Relaxed structures from a DFT study of Ga at the Σ9 (221)[1-10] symmetric tilt grain boundary in fcc Cu

They can include metastable forms and reference structures, such as a clean host or a free molecule. Learned potentials proposed many of the starting structures, and made any amorphous part.

A periodic cell (Cu159Ga), relaxed in r2SCAN with the first 24 atoms held:
160
Lattice="5.0567 7.5851 0 -5.0567 7.5851 0 0 0 24.3459" pbc="T T T"
Cu 0 0.867 0.545
Cu -2.528 8.452 0.545
Cu 0 8.452 0.545
Cu 2.528 8.452 0.545
Cu -1.264 2.915 1.049
Cu 1.264 2.915 1.049
Cu -1.264 10.5 1.049
Cu 1.264 10.5 1.049
Cu -2.529 5.087 1.557
Cu 0 5.087 1.557
Cu 2.529 5.087 1.557
Cu 0 12.672 1.557
Cu -3.793 8.88 22.789
Cu -1.264 8.88 22.789
Cu 1.264 8.88 22.789
Cu 3.793 8.88 22.789
Cu -2.529 6.708 23.297
Cu 0 6.707 23.297
Cu 2.529 6.708 23.297
Cu 0 14.293 23.297
Cu -1.264 4.66 23.801
Cu 1.264 4.66 23.801
Cu -1.264 12.245 23.801
Cu 1.264 12.245 23.801
Cu -3.789 7.14 2.214
Cu -1.261 7.14 2.215
Cu 1.267 7.139 2.214
Cu 3.796 7.139 2.215
Cu 0.008 1.671 2.858
Cu -2.521 9.256 2.857
Cu 0.008 9.256 2.857
Cu 2.537 9.255 2.857
Cu -1.257 3.804 3.382
Cu 1.271 3.805 3.383
Cu -1.257 11.39 3.382
Cu 1.272 11.39 3.383
Cu -2.519 5.896 3.984
Cu 0.009 5.895 3.984
Cu 2.537 5.897 3.986
Cu 0.009 13.482 3.986
Cu -3.78 7.986 4.617
Cu -1.251 7.986 4.615
Cu 1.277 7.986 4.616
Cu 3.805 7.986 4.618
Cu 0.014 2.527 5.188
Cu -2.515 10.113 5.186
Cu 0.014 10.113 5.185
Cu 2.542 10.112 5.188
Cu -1.249 4.635 5.766
Cu 1.279 4.636 5.768
Cu -1.249 12.222 5.767
Cu 1.28 12.221 5.768
Cu -2.51 6.72 6.39
Cu 0.018 6.721 6.39
Cu 2.546 6.722 6.395
Cu 0.019 14.307 6.395
Cu -3.773 8.828 6.976
Cu -1.244 8.829 6.972
Cu 1.284 8.827 6.975
Cu 3.812 8.828 6.98
Cu 0.02 3.372 7.545
Cu -2.509 10.956 7.543
Cu 0.021 10.956 7.543
Cu 2.55 10.957 7.545
Cu -1.24 5.461 8.173
Cu 1.286 5.462 8.176
Cu -1.24 13.046 8.174
Cu 1.29 13.047 8.175
Cu -5.032 7.547 8.785
Cu -2.503 7.548 8.775
Cu 0.026 7.548 8.775
Cu 2.553 7.547 8.785
Cu -1.237 2.104 9.309
Cu 1.282 2.102 9.303
Cu -1.237 9.681 9.297
Cu 1.301 9.686 9.302
Cu -2.495 4.222 9.947
Cu 0.026 4.221 9.946
Cu 2.553 4.225 9.942
Cu 0.036 11.81 9.941
Cu -3.761 6.268 10.617
Cu -1.233 6.272 10.612
Cu 1.293 6.268 10.617
Cu 3.823 6.27 10.618
Cu 0.032 0.856 11.115
Cu -2.506 8.429 11.106
Cu 0.054 8.429 11.106
Cu 2.574 8.441 11.115
Cu -1.229 2.909 11.628
Cu 1.276 2.907 11.63
Ga -1.229 10.485 11.644
Cu 1.323 10.492 11.629
Cu -2.507 6.709 12.721
Cu 0.015 6.71 12.722
Cu 2.543 6.715 12.721
Cu 0.021 14.3 12.721
Cu -1.245 4.659 13.221
Cu 1.276 4.666 13.226
Cu -1.245 12.259 13.241
Cu 1.291 12.25 13.225
Cu 0.019 2.491 13.741
Cu 2.559 10.075 13.741
Cu -2.515 10.087 13.759
Cu 0.037 10.086 13.759
Cu -3.771 8.024 14.394
Cu -1.245 8.022 14.402
Cu 1.282 8.023 14.395
Cu 3.812 8.017 14.397
Cu -2.509 5.907 15.038
Cu 0.015 5.907 15.038
Cu 2.542 5.907 15.04
Cu 0.021 13.492 15.04
Cu -1.247 3.773 15.566
Cu 1.278 3.775 15.568
Cu -1.246 11.361 15.58
Cu 1.285 11.36 15.568
Cu 0.016 1.679 16.165
Cu -2.512 9.266 16.171
Cu 0.016 9.266 16.172
Cu 2.545 9.264 16.166
Cu -3.779 7.174 16.798
Cu -1.251 7.173 16.802
Cu 1.277 7.174 16.799
Cu 3.806 7.174 16.8
Cu -2.515 5.048 17.371
Cu 0.013 5.048 17.371
Cu 2.541 5.048 17.373
Cu 0.015 12.633 17.373
Cu -1.252 2.937 17.949
Cu 1.276 2.938 17.951
Cu -1.252 10.524 17.957
Cu 1.277 10.523 17.951
Cu 0.01 0.852 18.576
Cu -2.519 8.436 18.577
Cu 0.01 8.436 18.577
Cu 2.538 8.436 18.576
Cu -3.783 6.329 19.159
Cu -1.255 6.328 19.16
Cu 1.274 6.328 19.16
Cu 3.802 6.329 19.16
Cu -2.52 4.199 19.728
Cu 0.008 4.199 19.728
Cu 2.536 4.2 19.73
Cu 0.009 11.785 19.73
Cu -1.259 2.108 20.359
Cu 1.27 2.109 20.36
Cu -1.259 9.693 20.361
Cu 1.27 9.694 20.36
Cu 0.005 0.018 20.964
Cu -2.523 7.602 20.964
Cu 0.006 7.602 20.963
Cu 2.534 7.603 20.964
Cu -1.26 5.466 21.488
Cu 1.268 5.466 21.489
Cu -1.26 13.052 21.488
Cu 1.269 13.052 21.488
Cu 0.001 3.348 22.131
Cu -2.527 10.934 22.132
Cu 0.002 10.934 22.131
Cu 2.53 10.934 22.131

A periodic cell (Cu159Ga), relaxed in r2SCAN with the first 24 atoms held:
160
Lattice="5.0567 7.5851 0 -5.0567 7.5851 0 0 0 24.3459" pbc="T T T"
Cu 0 0.867 0.545
Cu -2.528 8.452 0.545
Cu 0 8.452 0.545
Cu 2.528 8.452 0.545
Cu -1.264 2.915 1.049
Cu 1.264 2.915 1.049
Cu -1.264 10.5 1.049
Cu 1.264 10.5 1.049
Cu -2.529 5.087 1.557
Cu 0 5.087 1.557
Cu 2.529 5.087 1.557
Cu 0 12.672 1.557
Cu -3.793 8.88 22.789
Cu -1.264 8.88 22.789
Cu 1.264 8.88 22.789
Cu 3.793 8.88 22.789
Cu -2.529 6.708 23.297
Cu 0 6.707 23.297
Cu 2.529 6.708 23.297
Cu 0 14.293 23.297
Cu -1.264 4.66 23.801
Cu 1.264 4.66 23.801
Cu -1.264 12.245 23.801
Cu 1.264 12.245 23.801
Cu -3.789 7.14 2.215
Cu -1.261 7.139 2.214
Cu 1.267 7.14 2.215
Cu 3.796 7.14 2.214
Cu 0.007 1.673 2.858
Cu -2.521 9.257 2.857
Cu 0.007 9.256 2.857
Cu 2.535 9.257 2.858
Cu -1.257 3.807 3.385
Cu 1.272 3.807 3.384
Cu -1.256 11.392 3.383
Cu 1.272 11.392 3.383
Cu -2.52 5.898 3.986
Cu 0.009 5.898 3.987
Cu 2.538 5.899 3.986
Cu 0.009 13.483 3.985
Cu -3.78 7.989 4.617
Cu -1.252 7.989 4.615
Cu 1.277 7.989 4.617
Cu 3.805 7.99 4.616
Cu 0.014 2.532 5.19
Cu -2.514 10.115 5.186
Cu 0.014 10.116 5.185
Cu 2.542 10.117 5.19
Cu -1.249 4.64 5.774
Cu 1.279 4.639 5.769
Cu -1.249 12.224 5.768
Cu 1.28 12.223 5.768
Cu -2.509 6.727 6.395
Cu 0.017 6.726 6.395
Cu 2.546 6.727 6.394
Cu 0.019 14.312 6.394
Cu -3.77 8.835 6.975
Cu -1.244 8.832 6.974
Cu 1.282 8.835 6.975
Cu 3.812 8.833 6.977
Cu -2.508 10.959 7.543
Cu 0.021 10.958 7.542
Cu 0.02 3.374 7.551
Cu 2.549 10.959 7.55
Cu -1.241 5.468 8.183
Cu 1.28 5.466 8.174
Cu -1.24 13.052 8.169
Cu 1.296 13.052 8.172
Cu -5.023 7.569 8.778
Cu -2.5 7.561 8.784
Cu 0.023 7.56 8.784
Cu 2.546 7.568 8.779
Cu -1.237 2.107 9.314
Cu 1.293 2.108 9.311
Cu -1.237 9.69 9.307
Cu 1.289 9.693 9.311
Cu -2.495 4.221 9.95
Cu 0.028 4.222 9.95
Cu 2.552 4.21 9.94
Cu 0.038 11.795 9.939
Cu -3.746 6.278 10.616
Cu -1.233 6.277 10.616
Cu 1.281 6.279 10.617
Ga 3.824 6.25 10.645
Cu 0.048 0.881 11.139
Cu -2.488 8.454 11.124
Cu 0.034 8.454 11.124
Cu 2.555 8.467 11.139
Cu -1.229 2.924 11.63
Cu 1.301 2.923 11.63
Cu -1.229 10.5 11.631
Cu 1.297 10.508 11.63
Cu -2.5 6.711 12.723
Cu 0.017 6.712 12.723
Cu 2.538 6.708 12.737
Cu 0.037 14.292 12.737
Cu -1.241 4.661 13.23
Cu 1.28 4.657 13.236
Cu -1.241 12.236 13.249
Cu 1.295 12.241 13.238
Cu 0.026 2.48 13.729
Cu -2.501 10.074 13.736
Cu 0.028 10.073 13.736
Cu 2.557 10.065 13.73
Cu -3.766 8.021 14.399
Cu -1.241 8.022 14.4
Cu 1.284 8.02 14.401
Cu 3.816 8.016 14.403
Cu -2.508 5.903 15.039
Cu 0.019 5.904 15.04
Cu 2.548 5.901 15.045
Cu 0.021 13.486 15.046
Cu -1.245 3.764 15.559
Cu 1.283 3.764 15.564
Cu -1.244 11.349 15.572
Cu 1.286 11.348 15.565
Cu 0.019 1.675 16.168
Cu -2.51 9.261 16.171
Cu 0.019 9.26 16.172
Cu 2.547 9.26 16.169
Cu -3.777 7.169 16.801
Cu -1.249 7.169 16.8
Cu 1.28 7.169 16.802
Cu 3.808 7.169 16.804
Cu -2.513 5.041 17.368
Cu 0.014 5.041 17.368
Cu 2.543 5.041 17.372
Cu 0.015 12.626 17.372
Cu -1.25 2.934 17.95
Cu 1.278 2.934 17.952
Cu -1.25 10.518 17.955
Cu 1.279 10.518 17.953
Cu 0.011 0.848 18.578
Cu -2.517 8.431 18.578
Cu 0.012 8.431 18.578
Cu 2.54 8.433 18.578
Cu -3.782 6.324 19.159
Cu -1.254 6.324 19.159
Cu 1.274 6.324 19.159
Cu 3.803 6.324 19.16
Cu -2.518 4.196 19.728
Cu 0.009 4.197 19.728
Cu 2.538 4.197 19.73
Cu 0.01 11.781 19.73
Cu -1.258 2.106 20.36
Cu 1.271 2.106 20.36
Cu -1.258 9.691 20.36
Cu 1.27 9.691 20.361
Cu 0.006 0.015 20.964
Cu -2.523 7.6 20.964
Cu 0.006 7.6 20.964
Cu 2.534 7.6 20.964
Cu -1.259 5.465 21.488
Cu 1.269 5.465 21.488
Cu 1.269 13.05 21.488
Cu -1.259 13.05 21.488
Cu 0.002 3.348 22.131
Cu -2.526 10.933 22.132
Cu 0.002 10.933 22.131
Cu 2.53 10.933 22.131

A periodic cell (Cu159Ga), relaxed in r2SCAN with the first 24 atoms held:
160
Lattice="5.0567 7.5851 0 -5.0567 7.5851 0 0 0 24.3459" pbc="T T T"
Cu 0 0.867 0.545
Cu -2.528 8.452 0.545
Cu 0 8.452 0.545
Cu 2.528 8.452 0.545
Cu -1.264 2.915 1.049
Cu 1.264 2.915 1.049
Cu -1.264 10.5 1.049
Cu 1.264 10.5 1.049
Cu -2.529 5.087 1.557
Cu 0 5.087 1.557
Cu 2.529 5.087 1.557
Cu 0 12.672 1.557
Cu -3.793 8.88 22.789
Cu -1.264 8.88 22.789
Cu 1.264 8.88 22.789
Cu 3.793 8.88 22.789
Cu -2.529 6.708 23.297
Cu 0 6.707 23.297
Cu 2.529 6.708 23.297
Cu 0 14.293 23.297
Cu -1.264 4.66 23.801
Cu 1.264 4.66 23.801
Cu -1.264 12.245 23.801
Cu 1.264 12.245 23.801
Cu -3.789 7.141 2.215
Cu -1.261 7.141 2.214
Cu 1.268 7.14 2.215
Cu 3.796 7.14 2.215
Cu 0.006 1.672 2.858
Cu -2.521 9.258 2.857
Cu 0.008 9.257 2.857
Cu 2.536 9.257 2.857
Cu -1.257 3.806 3.383
Cu 1.271 3.808 3.383
Cu -1.257 11.393 3.384
Cu 1.272 11.392 3.383
Cu -2.52 5.897 3.982
Cu 0.008 5.898 3.985
Cu 2.537 5.899 3.987
Cu 0.009 13.483 3.986
Cu -3.78 7.99 4.616
Cu -1.252 7.989 4.615
Cu 1.277 7.988 4.618
Cu 3.804 7.988 4.618
Cu 0.014 2.532 5.188
Cu -2.515 10.118 5.188
Cu 0.014 10.117 5.188
Cu 2.542 10.116 5.188
Cu -1.249 4.638 5.767
Cu 1.279 4.64 5.769
Cu -1.249 12.225 5.77
Cu 1.279 12.223 5.767
Cu -2.51 6.723 6.384
Cu 0.017 6.726 6.392
Cu 2.546 6.727 6.398
Cu 0.019 14.311 6.393
Cu -3.774 8.834 6.975
Cu -1.244 8.834 6.974
Cu 1.284 8.834 6.978
Cu 3.811 8.834 6.978
Cu 0.019 3.377 7.545
Cu -2.508 10.96 7.548
Cu 0.022 10.963 7.545
Cu 2.549 10.961 7.545
Cu -1.241 5.468 8.174
Cu 1.288 5.467 8.177
Cu -1.241 13.053 8.178
Cu 1.288 13.054 8.174
Cu -2.503 7.553 8.762
Cu 0.032 7.554 8.781
Cu 2.553 7.558 8.788
Cu 0.018 15.14 8.781
Cu -1.242 2.111 9.309
Cu 1.281 2.11 9.303
Cu -1.226 9.694 9.303
Cu 1.295 9.696 9.309
Cu -2.498 4.229 9.944
Cu 0.028 4.228 9.943
Cu 2.558 4.233 9.945
Cu 0.032 11.813 9.944
Cu -3.769 6.269 10.615
Cu -1.225 6.268 10.615
Cu 1.298 6.274 10.617
Cu 3.821 6.274 10.617
Cu 0.015 0.867 11.128
Cu 0.061 8.451 11.13
Cu 2.567 8.453 11.126
Ga -2.491 8.461 11.161
Cu -1.234 2.926 11.625
Cu 1.286 2.936 11.63
Cu -1.216 10.521 11.629
Cu 1.304 10.51 11.624
Cu -2.507 6.684 12.729
Cu 0.026 6.698 12.725
Cu 2.548 6.71 12.719
Cu 0.014 14.285 12.724
Cu -1.239 4.651 13.237
Cu 1.29 4.661 13.237
Cu -1.249 12.246 13.235
Cu 1.28 12.237 13.234
Cu 0.023 2.489 13.74
Cu -2.502 10.075 13.743
Cu 0.029 10.073 13.739
Cu 2.554 10.07 13.733
Cu -3.773 8.013 14.404
Cu -1.242 8.012 14.404
Cu 1.285 8.017 14.395
Cu 3.814 8.018 14.395
Cu -2.511 5.897 15.043
Cu 0.018 5.9 15.043
Cu 2.546 5.905 15.041
Cu 0.018 13.486 15.041
Cu -1.247 3.763 15.569
Cu 1.281 3.765 15.567
Cu 1.284 11.349 15.567
Cu -1.245 11.35 15.565
Cu 0.017 1.673 16.169
Cu -2.511 9.259 16.169
Cu 0.017 9.258 16.168
Cu 2.545 9.258 16.166
Cu -3.778 7.168 16.803
Cu -1.251 7.168 16.804
Cu 1.278 7.169 16.801
Cu 3.807 7.169 16.8
Cu -2.515 5.041 17.373
Cu 0.014 5.04 17.371
Cu 2.542 5.041 17.369
Cu 0.014 12.626 17.37
Cu -1.252 2.932 17.952
Cu 1.276 2.933 17.952
Cu -1.252 10.518 17.951
Cu 1.277 10.517 17.951
Cu 0.01 0.847 18.578
Cu -2.518 8.433 18.578
Cu 0.01 8.432 18.578
Cu 2.538 8.432 18.577
Cu -3.783 6.324 19.161
Cu -1.254 6.324 19.161
Cu 1.274 6.324 19.159
Cu 3.802 6.324 19.159
Cu -2.52 4.196 19.73
Cu 0.008 4.196 19.729
Cu 2.537 4.196 19.728
Cu 0.009 11.782 19.729
Cu -1.259 2.106 20.36
Cu 1.27 2.107 20.36
Cu -1.258 9.691 20.36
Cu 1.27 9.691 20.36
Cu 0.005 0.015 20.964
Cu -2.523 7.6 20.964
Cu 0.006 7.6 20.964
Cu 2.534 7.6 20.963
Cu -1.26 5.464 21.489
Cu 1.269 5.464 21.488
Cu 1.268 13.05 21.489
Cu -1.26 13.05 21.488
Cu 0.002 3.348 22.131
Cu -2.527 10.933 22.131
Cu 0.002 10.933 22.131
Cu 2.53 10.933 22.132

A periodic cell (Cu159Ga), relaxed in r2SCAN with the first 24 atoms held:
160
Lattice="5.0567 7.5851 0 -5.0567 7.5851 0 0 0 24.3459" pbc="T T T"
Cu 0 0.867 0.545
Cu -2.528 8.452 0.545
Cu 0 8.452 0.545
Cu 2.528 8.452 0.545
Cu -1.264 2.915 1.049
Cu 1.264 2.915 1.049
Cu -1.264 10.5 1.049
Cu 1.264 10.5 1.049
Cu -2.529 5.087 1.557
Cu 0 5.087 1.557
Cu 2.529 5.087 1.557
Cu 0 12.672 1.557
Cu -3.793 8.88 22.789
Cu -1.264 8.88 22.789
Cu 1.264 8.88 22.789
Cu 3.793 8.88 22.789
Cu -2.529 6.708 23.297
Cu 0 6.707 23.297
Cu 2.529 6.708 23.297
Cu 0 14.293 23.297
Cu -1.264 4.66 23.801
Cu 1.264 4.66 23.801
Cu -1.264 12.245 23.801
Cu 1.264 12.245 23.801
Cu -3.789 7.14 2.216
Cu -1.261 7.14 2.215
Cu 1.267 7.14 2.215
Cu 3.796 7.141 2.215
Cu 0.008 1.672 2.858
Cu -2.521 9.257 2.855
Cu 0.007 9.257 2.858
Cu 2.536 9.258 2.859
Cu -1.256 3.807 3.385
Cu 1.272 3.808 3.383
Cu -1.257 11.393 3.383
Cu 1.272 11.392 3.385
Cu -2.52 5.897 3.987
Cu 0.009 5.899 3.987
Cu 2.537 5.9 3.985
Cu 0.009 13.483 3.987
Cu -3.779 7.988 4.617
Cu -1.252 7.989 4.616
Cu 1.277 7.99 4.618
Cu 3.806 7.99 4.619
Cu 0.016 2.532 5.189
Cu -2.514 10.114 5.182
Cu 0.013 10.117 5.188
Cu 2.542 10.118 5.193
Cu -1.249 4.639 5.773
Cu 1.279 4.64 5.769
Cu -1.248 12.225 5.769
Cu 1.28 12.224 5.773
Cu -2.51 6.725 6.395
Cu 0.016 6.729 6.394
Cu 2.547 6.727 6.395
Cu 0.021 14.313 6.394
Cu -3.771 8.834 6.976
Cu -1.245 8.834 6.976
Cu 1.283 8.835 6.979
Cu 3.813 8.835 6.979
Cu 0.016 3.374 7.548
Cu -2.508 10.957 7.536
Cu 0.026 10.959 7.548
Cu 2.549 10.961 7.556
Cu -1.243 5.469 8.183
Cu 1.279 5.474 8.169
Cu -1.23 13.059 8.169
Cu 1.292 13.054 8.183
Cu -5.028 7.561 8.781
Cu -2.502 7.561 8.783
Cu 0.022 7.561 8.783
Cu 2.554 7.57 8.781
Cu -1.238 2.108 9.317
Cu 1.284 2.097 9.312
Cu -1.23 9.681 9.312
Cu 1.293 9.692 9.317
Cu -2.497 4.224 9.96
Cu 0.019 4.226 9.963
Ga 2.559 4.242 9.991
Cu 0.044 11.812 9.964
Cu -3.757 6.283 10.614
Cu -1.237 6.284 10.615
Cu 1.286 6.302 10.616
Cu 3.834 6.302 10.614
Cu 0.035 0.861 11.126
Cu -2.49 8.441 11.129
Cu 0.041 8.447 11.127
Cu 2.566 8.451 11.129
Cu -1.232 2.906 11.637
Cu 1.304 10.492 11.637
Cu 1.29 2.896 11.65
Cu -1.218 10.482 11.65
Cu -2.508 6.701 12.722
Cu 0.018 6.705 12.723
Cu 2.549 6.709 12.725
Cu 0.022 14.289 12.722
Cu -1.243 4.657 13.226
Cu 1.283 4.657 13.241
Cu -1.242 12.242 13.242
Cu 1.284 12.242 13.226
Cu 0.022 2.489 13.746
Cu 0.029 10.073 13.746
Cu 2.554 10.073 13.742
Cu -2.502 10.075 13.75
Cu -3.771 8.019 14.393
Cu -1.244 8.018 14.395
Cu 1.284 8.017 14.396
Cu 3.815 8.018 14.395
Cu -2.51 5.901 15.037
Cu 0.017 5.902 15.04
Cu 2.547 5.904 15.041
Cu 0.02 13.488 15.04
Cu -1.247 3.769 15.566
Cu 1.282 3.768 15.572
Cu -1.245 11.352 15.572
Cu 1.283 11.353 15.566
Cu 0.018 1.675 16.169
Cu -2.511 9.259 16.172
Cu 0.017 9.259 16.169
Cu 2.546 9.259 16.167
Cu -3.778 7.169 16.798
Cu -1.25 7.168 16.799
Cu 1.278 7.17 16.801
Cu 3.807 7.17 16.8
Cu -2.515 5.043 17.37
Cu 0.013 5.043 17.372
Cu 2.542 5.043 17.373
Cu 0.014 12.628 17.372
Cu -1.252 2.934 17.951
Cu 1.277 2.935 17.953
Cu -1.251 10.519 17.953
Cu 1.277 10.519 17.951
Cu 0.01 0.848 18.577
Cu -2.518 8.432 18.578
Cu 0.01 8.432 18.577
Cu 2.539 8.433 18.577
Cu -3.783 6.325 19.159
Cu -1.254 6.325 19.159
Cu 1.274 6.325 19.16
Cu 3.802 6.325 19.16
Cu -2.519 4.197 19.728
Cu 0.008 4.198 19.729
Cu 2.537 4.197 19.73
Cu 0.009 11.782 19.729
Cu -1.258 2.107 20.359
Cu 1.27 2.107 20.36
Cu -1.258 9.691 20.36
Cu 1.27 9.691 20.36
Cu 0.005 0.016 20.964
Cu -2.523 7.601 20.964
Cu 0.005 7.601 20.964
Cu 2.534 7.601 20.963
Cu -1.26 5.466 21.488
Cu 1.269 5.465 21.488
Cu -1.26 13.05 21.488
Cu 1.269 13.05 21.488
Cu 0.001 3.348 22.131
Cu -2.527 10.933 22.131
Cu 0.002 10.933 22.131
Cu 2.53 10.933 22.131

A periodic cell (Cu159Ga), relaxed in r2SCAN with the first 24 atoms held:
160
Lattice="5.0567 7.5851 0 -5.0567 7.5851 0 0 0 24.3459" pbc="T T T"
Cu 0 0.867 0.545
Cu -2.528 8.452 0.545
Cu 0 8.452 0.545
Cu 2.528 8.452 0.545
Cu -1.264 2.915 1.049
Cu 1.264 2.915 1.049
Cu -1.264 10.5 1.049
Cu 1.264 10.5 1.049
Cu -2.529 5.087 1.557
Cu 0 5.087 1.557
Cu 2.529 5.087 1.557
Cu 0 12.672 1.557
Cu -3.793 8.88 22.789
Cu -1.264 8.88 22.789
Cu 1.264 8.88 22.789
Cu 3.793 8.88 22.789
Cu -2.529 6.708 23.297
Cu 0 6.707 23.297
Cu 2.529 6.708 23.297
Cu 0 14.293 23.297
Cu -1.264 4.66 23.801
Cu 1.264 4.66 23.801
Cu -1.264 12.245 23.801
Cu 1.264 12.245 23.801
Cu -3.789 7.139 2.216
Cu -1.261 7.139 2.217
Cu 1.268 7.141 2.216
Cu 3.796 7.14 2.215
Cu 0.008 1.671 2.858
Cu -2.521 9.256 2.858
Cu 0.007 9.256 2.858
Cu 2.536 9.258 2.858
Cu -1.256 3.807 3.385
Cu 1.272 3.805 3.383
Cu -1.257 11.39 3.383
Cu 1.272 11.391 3.385
Cu -2.52 5.897 3.99
Cu 0.01 5.897 3.987
Cu 2.538 5.894 3.982
Cu 0.008 13.482 3.986
Cu -3.78 7.987 4.62
Cu -1.253 7.987 4.62
Cu 1.276 7.988 4.618
Cu 3.805 7.988 4.618
Cu 0.016 2.531 5.188
Cu -2.514 10.113 5.188
Cu 0.012 10.116 5.188
Cu 2.543 10.115 5.191
Cu -1.249 4.637 5.774
Cu 1.279 4.635 5.769
Cu -1.248 12.22 5.769
Cu 1.279 12.222 5.774
Cu -2.51 6.723 6.403
Cu 0.011 6.722 6.396
Cu 2.547 6.717 6.381
Cu 0.026 14.306 6.395
Cu -3.769 8.833 6.98
Cu -1.248 8.834 6.98
Cu 1.274 8.84 6.973
Cu 3.823 8.839 6.972
Cu -2.508 10.96 7.547
Cu 0.022 3.375 7.551
Cu 0.02 10.96 7.551
Cu 2.549 10.966 7.553
Cu -1.243 5.463 8.189
Cu 1.279 5.455 8.182
Cu -1.232 13.039 8.181
Cu 1.291 13.048 8.189
Cu -5.013 7.555 8.796
Cu -2.503 7.555 8.791
Cu 0.007 7.556 8.796
Ga 2.554 7.553 8.805
Cu -1.229 2.118 9.323
Cu 1.293 2.109 9.313
Cu -1.239 9.695 9.313
Cu 1.283 9.703 9.323
Cu -2.498 4.224 9.963
Cu 0.028 4.223 9.958
Cu 2.559 4.216 9.957
Cu 0.033 11.808 9.959
Cu -3.759 6.274 10.628
Cu -1.236 6.274 10.628
Cu 1.287 6.261 10.649
Cu 3.831 6.261 10.648
Cu 0.044 0.871 11.139
Cu -2.49 8.453 11.123
Cu 0.032 8.456 11.14
Cu 2.567 8.46 11.166
Cu -1.226 2.925 11.639
Cu 1.301 2.917 11.631
Cu -1.229 10.502 11.632
Cu 1.298 10.51 11.639
Cu -2.509 6.717 12.726
Cu 0.016 6.714 12.731
Cu 2.548 6.704 12.739
Cu 0.023 14.299 12.731
Cu -1.247 4.669 13.231
Cu 1.28 4.664 13.223
Cu -1.242 12.248 13.225
Cu 1.285 12.254 13.231
Cu 0.025 2.495 13.738
Cu -2.503 10.08 13.736
Cu 0.025 10.08 13.739
Cu 2.554 10.079 13.737
Cu -3.772 8.026 14.398
Cu -1.244 8.027 14.398
Cu 1.285 8.026 14.397
Cu 3.813 8.026 14.397
Cu -2.511 5.909 15.04
Cu 0.019 5.907 15.041
Cu 2.546 5.903 15.045
Cu 0.016 13.492 15.041
Cu -1.247 3.772 15.564
Cu 1.282 3.771 15.562
Cu -1.246 11.356 15.563
Cu 1.283 11.357 15.564
Cu 0.017 1.68 16.169
Cu -2.512 9.266 16.169
Cu 0.017 9.266 16.169
Cu 2.545 9.266 16.169
Cu -3.779 7.174 16.8
Cu -1.25 7.175 16.8
Cu 1.278 7.175 16.8
Cu 3.806 7.174 16.8
Cu -2.515 5.047 17.37
Cu 0.013 5.046 17.37
Cu 2.541 5.045 17.372
Cu 0.013 12.631 17.37
Cu -1.252 2.938 17.951
Cu 1.277 2.938 17.951
Cu -1.251 10.523 17.951
Cu 1.277 10.523 17.951
Cu 0.01 0.851 18.577
Cu -2.518 8.436 18.577
Cu 0.01 8.437 18.577
Cu 2.538 8.436 18.578
Cu -3.783 6.328 19.158
Cu -1.255 6.328 19.158
Cu 1.273 6.328 19.158
Cu 3.802 6.328 19.158
Cu -2.52 4.2 19.728
Cu 0.008 4.2 19.729
Cu 2.537 4.199 19.73
Cu 0.009 11.785 19.729
Cu -1.259 2.109 20.36
Cu 1.27 2.109 20.359
Cu -1.259 9.694 20.359
Cu 1.27 9.694 20.359
Cu 0.005 0.017 20.964
Cu -2.523 7.602 20.963
Cu 0.005 7.602 20.963
Cu 2.533 7.602 20.963
Cu -1.26 5.467 21.488
Cu 1.269 5.467 21.488
Cu -1.26 13.052 21.488
Cu 1.268 13.052 21.488
Cu 0.002 3.349 22.131
Cu -2.526 10.934 22.132
Cu 0.002 10.934 22.131
Cu 2.53 10.934 22.131
